Crystal & Space group & Theory & Remark & E_mix (ref. Pd5Ag4 and Pt5Ag4, both I4/mmm) [meV/atom] \\
\hline
PdPt4Ag4 & I4/mmm & LDA & doubtful: it includes the strain energy of another functional's geometry & 6.500 \\